{"compound": "TS2 (aqueous Al–N cleavage by HF2⁻, Al(OH)2(H2O)-NHAl(OH)2(H2O) cluster model of AlN)", "system": "3 further explicit waters, etchant at 1 mol/L, a path on which the metal first binds the new group; at this point: Al-F forms", "method": "ωB97M-V/SMD//B3LYP-D4", "Wiberg bond index of the forming Al–F bond": 0.12}